[r²SCAN] sodium strontium cerium oxide (Na2SrCeO4) (P2/m, No. 10): hole effective mass at 5° from [10−1] = 1.6 m_e, hole effective mass at 2° from [101] = 8.0 m_e, effective mass of holes in the b direction = 11 m_e
[r²SCAN] V-W-Fe compound V2WFe (Pmma, No. 51): on-site magnetic moment m_W = 0.23 μ_B, on-site magnetic moment m_Fe = 2.35 μ_B
[r²SCAN] NbNiPd6 (Fmmm): total magnetic moment per atom = 0.00 μB/atom
[r²SCAN] Ni3SnSe2S2 (C2, No. 5): DOS(E_F) = 0.35 per eV per atom
[r²SCAN] Y-Co-In compound YCoIn (C2/m, No. 12): total magnetic moment per atom = 0.00 μB/atom
[r²SCAN] titanium niobium tin nitride (Ti2NbSnN) (Cmcm, No. 63): nearest-neighbour Ti–N distance = 2.07 Å, nearest-neighbour Nb–N distance = 2.19 Å, nearest-neighbour Ti–Sn distance = 2.82 Å
[r²SCAN] Li-Tl-Sn compound Li4Tl3Sn (I4/mmm, No. 139), 119Sn Mössbauer spectrum: δ_IS (Sn, rel. to CaSnO3 or SnO2) = 2.25 mm/s, ΔE_Q(Sn) = -0.57 mm/s, electric field gradient V_zz at Sn = 6.88 ×10²¹ V/m², asymmetry parameter of the electric field gradient at Sn = 0.00
[r²SCAN] ScZrFeCo (F-43m): R(450 nm) = 50 %, R(550 nm) = 50 %, R(633 nm) = 56 %, R(650 nm) = 56 %
[HSE] potassium sodium uranium bromide (K2NaUBr6) (P2_1/c, No. 14): calculated direct gap E_g^dir = 3.17 eV
[r²SCAN] strontium silver aluminum silicide (Sr2AgAl4Si3) (P-4m2, No. 115): 4d orbital population per Ag atom (occupied states) = 9.8, silver 4d band centre (filled states only, Fermi level at zero) = -5.88 eV, 3p orbital population per Al atom (occupied states) = 2.3, aluminum 3p band centre (filled states only, Fermi level at zero) = -4.09 eV, 3p orbital population per Si atom (occupied states) = 3.2, silicon 3p band centre (filled states only, Fermi level at zero) = -3.80 eV
[r2SCAN+rVV10] hafnium pentatelluride (Cm, No. 8): electric field gradient V_zz at Hf = -6.91 ×10²¹ V/m², asymmetry parameter of the electric field gradient at Hf = 0.69, Hf quadrupolar coupling constant C_Q (absolute value) = 563 MHz, highest-frequency Hf NQR line = 115 MHz
[r2SCAN+U] inverse spinel copper(II) gallate (P4_122, No. 91): ⟨q_Bader⟩(Cu) = 1.24 e, ⟨q_Bader⟩(Ga) = 1.97 e, ⟨q_Bader⟩(O) = -1.30 e
[r²SCAN] inverse Heusler Fe2CoGa: interband part of Im ε(ω) at a photon energy of 0.5 eV = 26, interband part of Im ε(ω) at a photon energy of 0.75 eV = 10, interband part of Im ε(ω) at a photon energy of 1 eV = 3.8, interband part of Im ε(ω) at a photon energy of 1.25 eV = 6.2, interband part of Im ε(ω) at a photon energy of 1.5 eV = 27, interband part of Im ε(ω) at a photon energy of 2 eV = 23
[r2SCAN+rVV10] Cs11RbO3 (Pmn21): elastic constant C44 = 0.7 GPa, elastic constant C55 = 0.6 GPa, elastic constant C66 = 0.9 GPa
[HSE] C18H14N2O3S (P-1): calculated E_gap = 2.91 eV
[r²SCAN] Pd-In-Sn compound Pd2InSn2 (Pmmn, No. 59): volume = 20.6 A^3/atom